{"compound": "SrVF6", "space_group": "#225", "system": "element: K", "method": "the filling of voids (a learned potential's choice of filling)", "potassium atoms accommodated per host formula unit": 1}
{"compound": "SrTiF6 (strontium hexafluorotitanate)", "space_group": "#225", "system": "element: K", "method": "the filling of voids (a learned potential's choice of filling)", "potassium atoms accommodated per host formula unit": 1}
{"compound": "CaVF6", "space_group": "#225", "system": "element: K", "method": "the filling of voids (a learned potential's choice of filling)", "potassium atoms accommodated per host formula unit": 1}